First-principles data

- ordered K0.5Rb0.5NaSe (space group P4mm, #99): DSH theoretical band gap 3.94 eV
- RhAlCu4 (space group P4/mmm): PBEsol formation energy -0.07 eV per atom